We ran r2SCAN on NiPt3Si4 in Pm and found that its magnetization M is 0.00 μB per atom. When ScGa2 in Cmmm is calculated with r2SCAN, the electrical resistivity at 300 K is 21.7 micro-ohm cm. We ran r²SCAN+rVV10 on the (100) surface of defect chalcopyrite ZnGa2Te4 in I-4 and found that its surface formation energy is 0.55 J m-2. We ran r2SCAN on a V6CoNi(201) slab in Pm-3 (spin polarization neglected) and found that its surface formation energy is 3.14 J m-2. We ran Boltzmann equation in r²SCAN, with S's mass set to 79 on stannite CuZn2InS4 (temperature: 300, mass of: S, mass: 79.0) and found that its orientation-averaged phonon thermal conductivity at room temperature from the Boltzmann transport equation using r²SCAN and a modified mass for one element is 9.53 W/(m·K), its largest principal value of the r2SCAN BTE lattice thermal conductivity tensor at room temperature with the mass of one element artificially altered is 9.60 W/(m·K), its lattice thermal conductivity along the least conductive direction at room temperature (BTE, r2SCAN, one element's atomic mass modified) is 9.40 W/(m·K), its ratio of maximum to minimum directional lattice thermal conductivity at room temperature from the Boltzmann transport equation with r2SCAN and an altered atomic mass for one element is 1.02, its direction-averaged κ_L at room temperature without isotope scattering (r2SCAN phonon BTE, modified atomic mass for one element) is 9.62 W/(m·K) and its average frequency-normalised phonon broadening at room temperature from Boltzmann transport in r2SCAN with a modified mass for one element is 1.54 %. We ran Boltzmann equation in r²SCAN+rVV10 on Sr4GeP4 in P-43n and found that its off-diagonal share of the lattice thermal conductivity at room temperature from r2SCAN Boltzmann transport is 12.86 %, its highest-to-lowest directional ratio of lattice thermal conductivity κ_l at room temperature obtained by solving the BTE with r2SCAN force constants is 1.00, its lowest principal lattice thermal conductivity at room temperature from the phonon Boltzmann equation with r2SCAN force constants is 3.41 W/(m·K), its mean phonon Γ/ω at room temperature (r2SCAN BTE) is 1.94 % and its isotropically averaged lattice contribution to the thermal conductivity at room temperature (vdW-corrected r2SCAN) is 3.41 W/(m·K). When Ca2V2O7 in P-1 is calculated with r²SCAN, averaged at 300 K, over all directions, the direction-averaged hole mass is 8.08 m0. We ran r2SCAN on a ScTi2N2(101) slab in C2/m and found that its work function Φ is 2.82 eV.